Simulation summary

| crystal | space group | system | functional | remark | result | experiment |
|---|---|---|---|---|---|---|
| monoclinic TiGe₂O₆ | C2 | (001) plane strained biaxially by +2.25% | DFT-PBE | - | cell volume per atom 16.8 Å^3/atom | - |
| hexagonal Nb₂Hg | P6₃/mmc | - | MACE-MPA-0 (machine-learned potential) | - | cell volume per atom 18.8 Å^3/atom | - |
| Mg2TiSiO6 | R3 | at 3 GPa | MACE-MPA-0 (machine-learned potential) | - | cell volume per atom 9.6 Å^3/atom | - |
| Au2O3Br | R-3m | on the lattice of Au2O3Cl | DFT-PBEsol | doubtful | DOS near EF (about ±0.4 eV) 0.788 states/eV per atom | - |
| β-copper pyrophosphate | C2/m | - | DFT-PBEsol | - | DOS near EF (about ±0.4 eV) 0.206 states/eV per atom; spin polarization ratio near the Fermi energy -9.18 %; maximum site-projected spin moment 0.576 Bohr magnetons | - |
| hexagonal VSeTe | P6̄m2 | (0001) plane strained biaxially by -3.6% | DFT-PBEsol | - | DOS near EF (about ±0.2 eV) 0.746 states/eV per atom; spin polarization ratio near the Fermi energy -19.92 %; maximum site-projected spin moment 0.662 Bohr magnetons | - |
| rhombohedral RuMgSb₂ | R3m | - | DFT (LDA) | - | cell volume per atom 23.7 Å^3/atom | - |
| Ge4SSe3 | P-1 | - | rev-vdW-DF2 | - | mass per unit volume 5.099 g/cm3; avg. NN distance rNN 2.525 Å; a-axis length 5.804 Å; b-axis length 5.806 Å; unit cell dimension c 11.55 Å | - |
| TiN | Fm-3m | at 9 GPa | MS2 | - | elastic constant C44 177.5 GPa; Hill-averaged Poisson ratio 0.237; speed of sound (longitudinal, polycrystalline) 10.73 km/s; shear sound speed (polycrystalline) 6.298 km/s; Debye temperature from elastic constants 991.1 K | TiN (B1, Fm-3m) at ambient pressure: Debye temperature = 636 K (calorimetric, computed per mole of metal atoms, not per mole of all atoms, low-temperature specific heat); TiN (Fm-3m) at ambient pressure: Poisson's ratio = 0.23 (298 K), longitudinal speed of sound = 9.4 km/s (Brillouin scattering), transverse speed of sound = 5.72 km/s (Brillouin scattering); TiN (cubic, Fm-3m) at ambient pressure: C44 = 163 GPa |
| HfGeSi | Fdd2 | - | DFT (LDA) | doubtful: it includes the strain energy of another functional's geometry | ΔEf -0.54 eV/atom | - |
| tetragonal VCdO₃ | P4mm | lattice parameters set to PbVO₃ values | DFT-PBEsol | - | theoretical band gap 0.00 eV | - |
| TiNbRu4Al2 | R-3m | - | PET-OMat-S (machine-learned potential) | - | bulk elastic modulus 213 GPa | - |
| WVS2Se2 | P-6m2 | - | PBE+D3(BJ) | - | cell volume per atom 18.3 Å^3/atom | - |
| orthorhombic Mo₃WS₈ | Pmm2 | - | r2SCAN+rVV10 | - | theoretical band gap 0.98 eV | - |
| hexagonal MoWP₂I₂ | P6̄m2 | - | WC | doubtful: it includes the strain energy of another functional's geometry | ΔEf 0.09 eV/atom | - |
| L12 Pt₃Mn | - | - | r2SCAN+rVV10 | - | DOS near EF (about ±0.2 eV) 0.702 states/eV per atom; average electron speed at the Fermi level 4.801 10⁵ m/s; spin polarization ratio near the Fermi energy 22.29 %; arithmetic mean of the Voigt and Reuss shear moduli 101.2 GPa; E_VRH 266.1 GPa; elastic constant C11 335.1 GPa | - |
| Mg2CdZn2O5 | R3m | - | DFT-r2SCAN | - | cell volume per atom 12.7 Å^3/atom | - |
| Sb2STe2 | - | sheet | PBE+D2 | doubtful | ionization energy 5.72 eV | - |
| KNaTa2S6 | P4/mmm | at 4 GPa | r2SCAN+D3(BJ) | doubtful | DOS near EF (about ±0.2 eV) 0.257 states/eV per atom | - |
| chalcopyrite MgSiP2 | I-42d | - | DFT-PBEsol | - | directionally averaged hole effective mass (harmonic mean) 0.337 mₑ; arithmetic mean of the Voigt and Reuss shear moduli 31.77 GPa; E_VRH 83.54 GPa; elastic constant C11 123.2 GPa; elastic constant C12 54.17 GPa | - |
| NbWS3Te | P3m1 | +0.8% biaxial strain in the (0001) plane | DFT (LDA) | - | DOS near EF (about ±0.2 eV) 0.467 states/eV per atom | - |
| ScGeBi3Se7 | P3m1 | +3.6% shear strain between [0001] and [11-20] | rev-vdW-DF2 | - | theoretical band gap 0.59 eV | - |
| hexagonal VB₂ (vanadium diboride) | P6/mmm | lattice parameters set to NbB₂ values | DFT-PBEsol | - | DOS near EF (about ±0.2 eV) 0.584 states/eV per atom; average electron speed at the Fermi level 3.809 10⁵ m/s | - |
| orthorhombic NiIrGeSi | Pmc2₁ | +2.4% axial strain in the [001] direction | DFT-r2SCAN | - | largest Ge–ligand distance in the first coordination shell 2.783 Å; avg. transverse strain εT -0.993 % | - |